First-principles data

| formula | space group | theory | orientationally averaged effective hole mass (harmonic average) [m_0] | Hill shear modulus [GPa] | Young's modulus (Voigt–Reuss–Hill average) [GPa] | VRH Poisson's ratio | polycrystalline longitudinal sound velocity [km s⁻¹] | polycrystalline transverse sound velocity [km s⁻¹] |
|---|---|---|---|---|---|---|---|---|
| Li2LaYTe4 | P2/m | PBEsol | 0.520 | 19.07 | 48.35 | 0.268 | 3.335 | 1.879 |